Q: What does DFT-r2SCAN give for barium gallium silicide (Ba3Ga2Si4) (C2/m, No. 12)?
A: The absorption cross section per unit volume of a small sphere in water from 400 to 700 nm is 14 μm²/μm³ and the absorption cross section per unit volume of a small sphere in water from 700 to 1350 nm is 11 μm²/μm³.

Task: estimate the DFT-r2SCAN result for yttrium iridium zinc silicide (Y2Ir3ZnSi4) (P-4m2, No. 115).
Answer: absorption cross section per unit volume of a small sphere in water from 400 to 700 nm 23 μm²/μm³ and absorption cross section per unit volume of a small sphere in water from 700 to 1350 nm 5.5 μm²/μm³